First-principles data

In the lab, unstrained CdCu2GeSe4 (α, stannite type, I-42m) shows a band gap of 1.29 eV. stannite CdCu2GeSe4 (-1% biaxial strain in the (001) plane) was studied in hybrid DFT (HSE06), where its calculated band gap equals 0.90 eV.